First-principles data

According to rev-vdW-DF2, CdI2-type HfS₂ has a mean electron mass of 0.56 m_e.

According to GGA-PBEsol, BaFe2HfO6 (space group R3) (remark: doubtful: it includes the strain energy of another functional's geometry) has an energy of formation of -2.3 eV/atom.

According to optB86b-vdW, Re₂Se₃Te (space group P3̄m1) has a volume of 21 Å³/atom.

According to PET-OMAD-S (machine-learned potential), Li₇SbO₆ (space group R3) has a bulk modulus of 92 GPa.